Simulation summary

crystal	symmetry	case	functional	remark	heat of solution of magnesium (references: bulk Mg and bulk Ta) [eV]
Ta2C	P-3m1	Mg on Ta's site	optB86b-vdW on r2SCAN geometries	not checked against measurements	2.36